DFT results

| compound | space group | theory | remark | formation energy [eV/atom] |
|---|---|---|---|---|
| Fr2NiHF3 | Fmm2 | DFT-PBEsol | - | -1.74 |
| Ga2Ni4La2Ca | C2/m | BEEF-vdW | doubtful: it includes the strain energy of another functional's geometry | -0.46 |
| Ba3NaP | P63/mmc | PET-OMat-S (machine-learned potential) | - | -0.47 |
| Pt3Pd2Cu | P-3m1 | DFT-HSE06 | doubtful: it includes the strain energy of another functional's geometry | -0.11 |
| Cu7Pd3 | C2/m | DFT-PBEsol | - | -0.10 |
| Zn6Ca5Sr | Cmmm | PET-OMat-S (machine-learned potential) | - | -0.23 |
| RuRhPt2Al4 | P4mm | PET-MAD-S 1.6 (machine-learned potential) | - | -1.01 |
| Al2Ga3NP4 | Cm | SevenNet-0 (machine-learned potential) | - | -0.43 |